Calculations on C4H14F5N2Sc (space group Ibam, No. 72) with r2SCAN+rVV10 yield a calculated bandgap of 7.25 eV. With GW (G0W0@r2SCAN), we obtain for AlInTe4Zn (space group I-4, No. 82) a calculated bandgap of 2.21 eV. Calculations on Tl4GeCl6 (space group Cc) with r2SCAN+rVV10 yield a calculated bandgap of 3.20 eV. Calculations on MnPt5 (space group P-62m, No. 189) with DFT-r2SCAN yield a calculated bandgap of 0.00 eV. With r2SCAN+rVV10, we obtain for LaYO2Br2 (space group P4mm) a calculated bandgap of 4.35 eV. With DFT-HSE06, we obtain for Ba2NpO5Rb (space group Immm, No. 71) a calculated bandgap of 3.01 eV. Calculations on Li3AmSb2 (space group P-3m1) with DFT-HSE06 yield a calculated bandgap of 0.00 eV. Calculations on Rb2PaUSe6 (space group Fm-3m) with DFT-HSE06 yield a calculated bandgap of 1.05 eV. With DFT-r2SCAN, we obtain for BaCaGa2Si2 (space group P63/mmc) a calculated bandgap of 0.00 eV. Calculations on Br18Cs2Nb6Pb (space group R-3, No. 148) with r2SCAN+rVV10 yield a calculated bandgap of 1.19 eV. Calculations on NSY2 (space group R3m, No. 160) with DFT-HSE06 yield a calculated bandgap of 0.00 eV. With DFT-HSE06, we obtain for Br6HgMnNa2 (space group R3, No. 146) a calculated bandgap of 2.36 eV.